- defect spinel Zn2Ti3O8, H_i center: DD-RSH-CAM (remark: further charges may be stable) (1+/0) defect level below the bottom of the conduction band 1.28 eV
- Ti3GeO8 [C222, no. 21], H_i center: DD-RSH-CAM (remark: further charges may be stable) (1+/0) defect level below the bottom of the conduction band 0.90 eV
- AlSnSbO6 [P-31c], Nb on Sn's site: DD-RSH-CAM (remark: further charges may be stable) (1+/0) defect level below the bottom of the conduction band 0.76 eV
- fergusonite LaNbO4 [C2/c, no. 15], Cl_O center, site 8f at 0.24 0.47 0.18: r²SCAN with HSE06 band edges (remark: further charges may be stable) (1+/0) defect level below the bottom of the conduction band 1.40 eV
- Bi12SiO20 [I23], Ni on Bi's site: r²SCAN with HSE06 band edges (2−/3−) defect level below the bottom of the conduction band 0.34 eV
- Nb2O2(SO4)3 [Pna2_1, no. 33], Ni_Nb center, site 4a at 0.12 0.62 0.05: r²SCAN with HSE06 band edges (1−/2−) defect level below the bottom of the conduction band 1.16 eV
- indium niobium oxide (InNbO4) [C2/m, no. 12], F_O center, site 4i at 0.13 0 0.99: r²SCAN with HSE06 band edges (remark: further charges may be stable) (1+/0) defect level below the bottom of the conduction band 0.91 eV
- V2O3(SeO4)2 [C2/c], interstitial V: r²SCAN with HSE06 band edges (0/1−) defect level below the bottom of the conduction band 0.25 eV
- GaAl4P5 [Imm2], Al vacancy, site 4d at 0 0.4 0: r²SCAN with HSE06 band edges (remark: further charges may be stable) (2−/3−) defect level below the bottom of the conduction band 0.42 eV
- Ca2LaNbO6 [Pc], F on O's site, site 2a at 0.97 0.47 0.81: r²SCAN with HSE06 band edges (remark: further charges may be stable) (1+/0) defect level below the bottom of the conduction band 0.74 eV